Calculated properties

When Mn$_{4}$Fe$_{2}$GeSi [P$\bar{4}$m2] ((001) in-plane biaxial strain of -3.6%) is calculated with PBEsol+DMFT, the computed energy gap is 0.0 eV. We ran GGA-PBEsol on Fe$_{2}$IrAl$_{3}$ [P4/mmm] and found that its magnetic moment per atom is 0.2 μ_B/atom. When ScSiNO$_{2}$ [Imma] is calculated with r2SCAN meta-GGA, the E$_{form}$ is -2.5 eV per atom. When TiV$_{5}$C$_{4}$ [P4/m] is calculated with AM05, the DOS within ~0.2 eV of E$_{F}$ is 0.539 states/eV per atom.